compound & space group & system & method & remark & result \\
\hline
H–Ge(111) (one H on each surface Ge) & - & ordered monolayer of the alkene C10H20 (Ge-H* + R-CH=CH2 → Ge-CH2CH2R*, R = octyl), grafting density 3.61 molecules/nm², 1 per simulation cell & rev-vdW-DF2 & - & number of gauche dihedrals in the tail chains 0 per cell; mean number of surface anchoring bonds 1 per molecule; C–Ge adsorption bond length (C of the molecule, Ge of the surface) 2.01 Å \\
tetragonal Ta4N5 & No. 87 & carbon in an interstitial position, most stable site, C next to 1 N, host N displaced off the lattice sites, C taken from diamond & r2SCAN meta-GGA & not checked against measurements & dissolution energy neglecting zero-point vibrations 3.02 eV \\
CH3NH_ads → CH3N_ads + H_ads on aluminum-terminated NiAl(100) & - & - & r²SCAN+rVV10//rev-vdW-DF2 & not checked against measurements & reaction energy for separately adsorbed reactants and products 0.39 eV \\
In-Ga-Zn oxide (amorphous, 2:1:1 metal atomic ratio) & - & O atom (neighbours Ga at 1.92 Å (which has 3 O), In at 2.15 Å (5 O), In at 2.23 Å (6 O), In at 2.39 Å (6 O); 3.2 Å from the defect) at an O vacancy (charge 0; the missing O was bonded to 1 In, 1 Ga and 1 Zn; nearest metals Ga at 1.5 Å, In at 1.9 Å, Zn at 2.5 Å, Ga at 3.4 Å and Zn at 3.5 Å) & r²SCAN with half a core hole & such values missed their lab check; a learned potential made the glass & O K-edge absorption onset shift relative to the same atom without the defect -0.25 eV; E_centroid(with defect) − E_centroid(without defect) for the same atom's O K-edge absorption 0.02 eV \\
amorphous Ta2O5 with 4.7 OH groups/nm² & - & Si atom (bonded to N and 3 C) of intact adsorbed SiMe3(NMe2), surface coverage 0.79 nm⁻² & r²SCAN ΔSCF on r²SCAN+rVV10 geometries & not checked against measurements; one small patch, and a learned potential made the glass; the surface is metastable, as it has a lower form; at best metastable, as a reacted form is lower & Si 2p3/2 core-level shift relative to Si bonded to N and 3 C in gas-phase SiMe3(NMe2) -0.61 eV; initial-state contribution to the Si 2p3/2 XPS shift relative to Si bonded to N and 3 C in the isolated SiMe3(NMe2) molecule 0.50 eV; final-state (screening) contribution to the Si 2p3/2 binding-energy shift relative to Si bonded to N and 3 C in gaseous SiMe3(NMe2) -1.11 eV \\
second transition state for Y–O bond breaking in Y2O3 wet etching by aqueous F⁻ (cluster model Y(OH)F(H2O)-OY(OH)2(H2O)) & - & 3 further explicit waters, etchant at 1 mol/L, a path on which the metal first binds the new group; at this point: Y-O breaks and H transfer & ωB97M-V/SMD//B3LYP-D4 & - & Y(central)–O(leaving) Wiberg index 0.17; central Y atomic charge (IAO) 1.48 e; charge of the departing O atom in the intrinsic atomic orbital basis -0.76 e \\
near-interface N dangling bond with mixed back bonds (two Al, one Ga) for SiO2 on polar-oriented Al0.25Ga0.75N & - & 0.8 Å into the Al0.25Ga0.75N from interface 2, the N face, (000-1), of Al0.25Ga0.75N against SiO2, total charge 0, reaction: N-H → bare N + H on a nearby anion & HSE06 + transition-state theory with a kT/h prefactor & one path at one site in one model; not checked against measurements & decadic logarithm of the forward rate constant in 1/s, corrected for zero-point energy, at 125 °C -0.5; decadic logarithm of the forward rate constant in 1/s, corrected for zero-point energy, at 400 °C 5.2 \\
SnO2 (P42/mnm) with Mn on 4.17% of the Sn sites (1.1×10²¹ cm⁻³) & - & periodic array of neutral dopants, at the undoped r2SCAN lattice, no spin-orbit coupling & r2SCAN meta-GGA & not checked against measurements & calculated Eg(doped) − Eg(undoped), taken between host-like band edges 0.035 eV \\
HCOOH(ads) → HCOO(ads) + H(ads) on acetylacetonate-covered Ir(211) (1.6 ligands/nm²) & - & 1.82 nm² cell, acac: acetylacetonate & rev-vdW-DF2 & not checked against measurements; the layer rearranges into a lower form than its reference; the layer has a lower arrangement that the search missed; the search may have missed a lower arrangement of the layer & reaction energy for separately adsorbed reactants and products -1.26 eV \\
bare CuO(111) & - & reaction Cu* + 2 HCl(g) + TMEDA(g) → Cu vacancy holding 2 H + CuCl2(TMEDA)(g) (TMEDA = tetramethylethylenediamine) at a top Cu atom (originally bonded to 3 O), 1.39 nm² cell & r²SCAN+rVV10 & not checked against measurements; another spin state is close in energy; r2SCAN+rVV10 distorts this crystal's cell & overall energy of reaction per atom etched -2.24 eV \\
third transition state in the aqueous oxidation of the Si-Ge bond of SiH(OH)2-GeH3 (a cluster model of SiGe) by H2O2 with HF & - & 3 further explicit waters, etchant at 1 mol/L, its parts already together, multistep oxidation; at this point: Ge-O forms, Si-Ge breaks, O-O breaks and H transfer & B3LYP-D4/C-PCM & - & length of the Si–Ge bond to the leaving group 2.526 Å; imaginary frequency (absolute value) 465 cm^-1 \\
cubic CoSi (cobalt monosilicide) & No. 198 & nitrogen interstitial migration, p(NH3) = p(H2) = 1 bar, assuming a dilute solution and no compound formation & PBEsol + harmonic transition-state theory on rescaled r²SCAN geometries and vibrations & not checked against measurements & log10 permeability in atoms/(m·s) at 100 °C -37.2; log10 permeability in atoms/(m·s) at 400 °C -10.2; log10 permeability in atoms/(m·s) at 800 °C 2.5 \\